Calculated properties

[r2SCAN+rVV10] m-Hf0.5Zr0.5O2 (011) slab in vacuum (P21/c, 8 cation layers), Hf and Zr ordered in alternating planes, 3 × (O → NH) per face per 38 Å² surface cell (remark: not checked against measurements; sensitive to the arrangement of H): average cation Bader charge in cation layer 1 (counted from the surface with the higher vacuum level) = 2.51 e, average cation Bader charge in cation layer 2 (counted from the surface with the higher vacuum level) = 2.59 e, average cation Bader charge in cation layer 3 (counted from the surface with the higher vacuum level) = 2.65 e, average cation Bader charge in cation layer 4 (counted from the surface with the higher vacuum level) = 2.66 e, average cation Bader charge in cation layer 5 (counted from the surface with the higher vacuum level) = 2.66 e, average cation Bader charge in cation layer 6 (counted from the surface with the higher vacuum level) = 2.64 e
[r2SCAN+rVV10] m-ZrO2 (-111) slab in vacuum (P21/c, 5 cation layers), per face and per 44 Å² cell: 1 O exchanged, each for 2 Cl (remark: not checked against measurements): layer-averaged cation Bader charge (cation layer 1 from the surface, mean of top and bottom) = 2.64 e, layer-averaged cation Bader charge (cation layer 2 from the surface, mean of top and bottom) = 2.68 e, layer-averaged cation Bader charge (cation layer 3 from the surface, mean of top and bottom) = 2.67 e
[r2SCAN+rVV10] vacuum-separated HfO2 (111) slab containing 4 cation planes and constructed from the non-centrosymmetric orthorhombic structure (space group Pca2_1), bulk P ∥ c, clean slab (remark: not checked against measurements): avg. cation Bader charge, cation layer no. 1 from positive polar face = 2.63 e, avg. cation Bader charge, cation layer no. 2 from positive polar face = 2.66 e, avg. cation Bader charge, cation layer no. 3 from positive polar face = 2.67 e, avg. cation Bader charge, cation layer no. 4 from positive polar face = 2.64 e
[r2SCAN+rVV10] self-supporting (100)-cut sheet of tetragonal anatase (I41/amd) TiO2 made up of 8 layers of cations, 4 adsorbed H2O per face in a 2×1 cell (72 Å²) (remark: not checked against measurements): layer-averaged cation Bader charge (cation layer 1 from the surface, mean of top and bottom) = 2.35 e, layer-averaged cation Bader charge (cation layer 2 from the surface, mean of top and bottom) = 2.35 e, layer-averaged cation Bader charge (cation layer 3 from the surface, mean of top and bottom) = 2.36 e, layer-averaged cation Bader charge (cation layer 4 from the surface, mean of top and bottom) = 2.36 e